{"compound": "La4SbSe3", "space_group": "I4/mmm, no. 139", "method": "r²SCAN+rVV10", "net magnetic moment [μB per atom]": 0.00}
{"compound": "Mg4VO5", "space_group": "C2/m, no. 12", "method": "HSE06", "net magnetic moment [μB per atom]": 0.00}
{"compound": "ZnFeSi2O6", "space_group": "C2/c", "method": "r²SCAN+U", "net magnetic moment [μB per atom]": 0.00}
{"compound": "Fe5Pt4", "space_group": "I4/mmm, no. 139", "method": "r2SCAN", "net magnetic moment [μB per atom]": 1.88}
{"compound": "YPtAs", "space_group": "P63/mmc, no. 194", "method": "r2SCAN", "net magnetic moment [μB per atom]": 0.00}
{"compound": "GdMo2SbO9", "space_group": "C2/c, no. 15", "method": "r²SCAN+U", "remark": "the magnetic order is undecided", "net magnetic moment [μB per atom]": 0.54}
{"compound": "Fe2AlGe", "space_group": "Fm-3m, no. 225", "method": "r2SCAN", "net magnetic moment [μB per atom]": 0.00}
{"compound": "Cd2Ge2Sb3N", "space_group": "C2, no. 5", "method": "r2SCAN", "net magnetic moment [μB per atom]": 0.00}
{"compound": "KCuZnTe2", "space_group": "I-4m2, no. 119", "method": "r²SCAN+rVV10", "net magnetic moment [μB per atom]": 0.00}
{"compound": "scheelite calcium tungstate", "method": "r2SCAN", "net magnetic moment [μB per atom]": 0.00}
{"compound": "calcium metaantimonate", "space_group": "Pbcn, no. 60", "method": "HSE06", "net magnetic moment [μB per atom]": 0.00}
{"compound": "Ti2Rh6B", "space_group": "Fm-3m", "method": "r2SCAN", "net magnetic moment [μB per atom]": 0.00}
{"compound": "Lu5Si3", "space_group": "P63/mcm, no. 193", "method": "r2SCAN", "net magnetic moment [μB per atom]": 0.00}
{"compound": "Fe7Pt", "space_group": "Im-3m, no. 229", "method": "r2SCAN", "net magnetic moment [μB per atom]": 2.47}
{"compound": "CeNbO4", "space_group": "I41/a", "method": "r2SCAN", "remark": "the magnetic order is undecided", "net magnetic moment [μB per atom]": 0.17}
{"compound": "Zr2CuGe4", "space_group": "Cmcm, no. 63", "method": "r2SCAN", "net magnetic moment [μB per atom]": 0.00}